Calculated properties

At the GW (G0W0@PBE) level, NaCl shows a calculated direct band gap of 8.065 eV. In experiments on NaCl (Fm-3m), the band gap is 8.5 eV (rock-salt, approximate). According to DFT-PBEsol, AlB2-type ZrB2 in #191 (-2.4% biaxial strain in the (11-20) plane, other dimensions held) (remark: without LO-TO splitting) has a highest phonon wavenumber at q = 0 (without LO–TO splitting) of 858 cm⁻¹.